CoNiSi2 (Pmn21) | PBE | volume per atom 12.0 A^3/atom
trigonal indium gallium aluminum nitride (InGaAlN3) (P3m1) | PET-MAD-S 1.6 (machine-learned potential) | minimum optical phonon frequency ω_min at the Γ point (imaginary modes negative) 57.89 cm⁻¹
rhombohedral rhodium tin arsenide (Rh4SnAs) (R-3m) | PBEsol | formation enthalpy -0.26 eV/atom
monoclinic AgHgPS3 (Cc) | PBEsol | reciprocal of the direction-averaged inverse hole effective mass 1.174 mₑ